1. α-quartz silica (space group P3_221, trigonal), F on the O site next to Mg on the Si site (F_O–Mg_Si), charge -1, atom: O with 1 Si at 1.56 Å and 1 Mg at 1.86 Å, 1.9 Å from the defect: r²SCAN ground-state q_Bader(O) -1.58 e, O Bader charge variation ΔQ with respect to the perfect lattice 0.04 e